{"formula": "antipolar orthorhombic Pbca Hf₀.₅Zr₀.₅O₂ with cation fractions of 12.5% lanthanum and 6.25% tungsten", "case": "stress-free, one quasi-random Hf13Zr13La4W2O64 cell", "xc": "r²SCAN+rVV10", "effective coordination number of La": 6.9, "mean bond length of La [Å]": 2.384, "effective coordination number of Hf": 6.6, "mean bond length of Hf [Å]": 2.139, "effective coordination number of Zr": 6.6, "mean bond length of Zr [Å]": 2.150}
{"formula": "amorphous indium-gallium oxide (1:2 In:Ga)", "case": "O atom (bonded to 1 In and 2 Ga at 1.84 to 2.16 Å) (the higher in coupling of 2 such), defect-free, quenched sample 5", "xc": "r2SCAN", "remark": "such values missed their lab check; a learned potential made the glass", "quadrupole coupling C_Q of ¹⁷O [MHz]": 6.06, "field-gradient asymmetry η": 0.28}
{"formula": "the sublimation Ga2(C11H23NO3)2(Me)2(s) → Ga2(C11H23NO3)2(Me)2(g) (C11H23NO3 has SMILES COCCN(CC(C)(C)[O-])CC(C)(C)[O-])", "case": "molecular crystal, space group P-1, 1 formula unit per primitive cell, hypothetical packing copied from the Al analogue", "xc": "r²SCAN-D4//rev-vdW-DF2", "remark": "the same calculation in rev-vdW-DF2 missed its lab check on differences between like compounds", "static sublimation energy (no vibrations) [kJ/mol]": 179.5, "sublimation enthalpy at 298 K [kJ/mol]": 172.6, "D4 dispersion part of the static sublimation energy [kJ/mol]": 116.7}
{"formula": "t-PbZr₀.₅Ti₀.₅O₃(001) (space group P4mm) between Ni-terminated NiAl(001) electrodes in short circuit", "case": "16 cation planes thick, ending in (Zr,Ti)O2 below and PbO above, ordered alloy, CsCl-type NiAl strained to fit the film, abrupt single-domain model", "xc": "RPBE on r²SCAN+rVV10 geometries", "remark": "not checked against measurements; carriers spilled into the film in r2SCAN+rVV10, so barriers and fields reflect a pinned band edge, not the interface; such voltages were far off in lab checks, mostly with the wrong sign", "built-in voltage (top electron barrier minus bottom, at zero displacement field) [V]": 0.62}